Al2BrClSe2 in Cm, #8, fixed Al2Te2ClBr cell | HSE06+D3 | softest optical mode frequency at q = 0 (negative if unstable) 34.26 cm^-1
GaHf2N in P63/mmc, #194 | HISS | softest optical mode frequency at q = 0 (negative if unstable) 61.99 cm^-1
Ga2SeTe in P-6m2, #187 | PET-OMAD-S+D3(BJ) (machine-learned potential) | softest optical mode frequency at q = 0 (negative if unstable) 26.34 cm^-1
F4La2S2Sr in I4/mmm, #139, +1% biaxial (001) strain at constant perpendicular cell length | r2SCAN meta-GGA | softest optical mode frequency at q = 0 (negative if unstable) 71.10 cm^-1